compound & case & method & remark & binding energy of H relative to interstitial H at 4.6 Å into the amorphous Al2O3, positive for bound, E_F at the a-HfO2 midgap [eV] \\
\hline
oxygen vacancy with incorporated hydrogen near the interface between amorphous HfO2 and the amorphous Al2O3 beneath it & 0.1 Å into the amorphous Al2O3 from interface 1 & HSE & one site in one model; a lower structure may be missing; the passivant doesn't stay bonded at the defect; binding against interstitial H probably comes from the glass's unlike sites, not an attraction; its depth differs with its charge; not checked against measurements & 0.47 \\